formula  symmetry  functional  result
Mg4In2Ga3  C2/m  r2SCAN  nearest-neighbour spacing d(Ga–Ga) 2.75 Å; NN Mg–Ga separation 2.98 Å; NN Mg–In separation 3.03 Å
BaMgPt2Ga2  P-3m1  r2SCAN  NN Pt–Ga separation 2.55 Å; NN Mg–Pt separation 2.87 Å; NN Ba–Ga separation 3.54 Å
MnBr$_2$F$_8$  P$\bar{1}$, no. 2  r²SCAN+rVV10  conduction-band effective mass at 23° from [111] 5.7 m0; conduction-band effective mass at 12° from [01$\bar{1}$] 16 m0; conduction-band effective mass at 9° from [1$\bar{1}$$\bar{1}$] 36 m0
AuGeAs2  I-42d  r2SCAN  avg. Im ε$_{inter}$ for λ from 800 to 2500 nm 17
MgAu$_6$Zn$_{12}$  R$\bar{3}$, no. 148  r2SCAN  V/N 15.9 Å³/atom
Rb3Sr2UTe6  C2/m  r²SCAN+rVV10  main component V$_{zz}$ of the EFG tensor at Sr 1.24 ×10²¹ V/m²; Sr-site field-gradient asymmetry parameter 0.24; abs(C$_Q$) for Sr 9.13 MHz; highest ν$_{NQR}$(Sr) 1.51 MHz
Y6ScSe8  Fm-3m  r²SCAN+rVV10  L* value 43; a* value 23; CIELAB b* (+ yellow, − blue) 12; C* (CIELAB color) 26
SrYb$_2$O$_4$  Pnma, no. 62  r²SCAN shifted to the HSE06 gap  n (E ∥ a, λ = 589 nm) 1.84; n (E ∥ b, λ = 589 nm) 1.87; index of refraction for c-polarized light (589 nm) 1.87